First-principles data

Task: estimate the DFT (r2SCAN) result for Rh2CuZn3 in Cmmm, orthorhombic.
Answer: V/N 13.1 Å3/atom